DFT results

WS2 (tungsten(IV) sulfide), nanosheet by PBEsol → EA 3.80 eV
GeSi5 in P3m1, (11-20) surface, 5.8 Å film, hydrogen-capped by LDA → EA 3.26 eV
Sc2Ge2S5 in P-3m1, sheet, 2 layers by PBE → calculated direct band gap 0.973 eV
tetragonal CoNi2Cu intermetallic in No. 99 by LDA → magnetization M 0.66 μ_B/atom
monoclinic VMoGe4 (vanadium molybdenum germanide) in No. 11, (010) face, 6.9 Å thick layer by r2SCAN → density of states within about 0.2 eV of the Fermi energy 0.649 states/eV per atom
Hf2ZrSe6 in C2/m by PBE+D3(BJ) → calculated direct band gap 0.454 eV
monoclinic InAl3O6 (indium aluminum oxide) in No. 8 by PBE → hole effective mass mh* harmonically averaged over directions 2.843 m0
tetragonal TlGaTe2 (thallium gallium ditelluride) in No. 140, (100) face, 8.4 Å thick layer by HSE06@PBE → ionization potential 5.81 eV